First-principles data

1. hexagonal MnScP [P-62m]: r²SCAN permittivity at 633 nm (ε1) 4.2, permittivity at 633 nm (ε2) 19
2. orthorhombic Sn<sub>2</sub>Ag<sub>4</sub>Y<sub>3</sub>Si<sub>2</sub> [Immm]: r²SCAN interband ε2 (3 eV) 16, interband ε2 (5 eV) 7.2